With MACE-MPA-0 (machine-learned potential), we obtain for Ga substituting for Zn in BeZnS2 [I-42d] (1 in 8) a substitution energy of 0.71 eV. Calculations on Ge substituting for Se in stannite CZTSe (on 1 of 16 sublattice sites) with DFT (PBEsol) yield a substitution energy of 1.82 eV. With r2SCAN meta-GGA, we obtain for P substituting for O (6-fold site) in lanthanum cuprate [Cmce] (on 1 of 16 sublattice sites) a substitution energy of 5.10 eV. With MS0, we obtain for Ge substituting for Bi in BiAgMg [P4/nmm] (on 1 of 8 sublattice sites) (remark: doubtful: it includes the strain energy of another functional's geometry) a substitution energy of 0.20 eV. With DFT (PBEsol), we obtain for Sb substituting for Pb in Cd3PbSSe3 [Pmm2] (on 1 of 4 sublattice sites) a substitution energy of 1.13 eV. Calculations on Sb substituting for Se in Y2CSe [P63/mmc] (1 in 8) with WC (remark: doubtful: it includes the strain energy of another functional's geometry) yield a substitution energy of 3.11 eV. With DFT-LDA, we obtain for As substituting for Ge (next to 2 Ge, 3 Si, 3 Ti and 2 Zr) in ordered Zr0.25Ti0.75Ge0.75Si1.25 [P2] (on 1 of 9 sublattice sites) (remark: doubtful: it includes the strain energy of another functional's geometry) a substitution energy of -0.54 eV. With r2SCAN+SOC, we obtain for Na substituting for Hf (site 2 of 2) in WZr2Hf2C5 [R3m] (on 1 of 6 sublattice sites) (remark: doubtful: it includes the strain energy of another functional's geometry) a substitution energy of 7.05 eV. With rMS-RPBEl, we obtain for Cd substituting for Sc in orthorhombic lanthanum scandate [Pnma] (on 1 of 8 sublattice sites) (remark: doubtful: it includes the strain energy of another functional's geometry) a substitution energy of 8.24 eV. With HSE06+D3(BJ), we obtain for Ge substituting for In in InPtF6 [C2/m] (on 1 of 4 sublattice sites) (remark: doubtful: it relaxed to a cell whose proportions differ from the given one's by over 8%) a substitution energy of -0.43 eV. Calculations on La substituting for Sr in Sr2Pt3AgAl4 [P-4m2] (1 in 8) with DFT (PBEsol) yield a substitution energy of -0.56 eV. Calculations on Sr substituting for Ca in Al3CaGe [P1] (on 1 of 5 sublattice sites) with GAM (remark: doubtful: it includes the strain energy of another functional's geometry) yield a substitution energy of 0.03 eV. With r2SCAN meta-GGA, we obtain for Si substituting for In in Pd2ZnIn [P4/mmm] (1 in 8) a substitution energy of 0.58 eV. With PET-MAD-S 1.6 (machine-learned potential), we obtain for Au substituting for Ta in ferroelectric lithium tantalate [R3c] (on 1 of 14 sublattice sites) a substitution energy of 12.49 eV. With r2SCAN meta-GGA, we obtain for As substituting for Sn in antiperovskite SnCa3O [Pm-3m] (on 1 of 8 sublattice sites) (remark: doubtful) a substitution energy of -0.41 eV. Calculations on Te substituting for Ge in argutite (germania) (on 1 of 8 sublattice sites) with HSE06 hybrid DFT (remark: doubtful: it includes the strain energy of another functional's geometry) yield a substitution energy of 4.93 eV.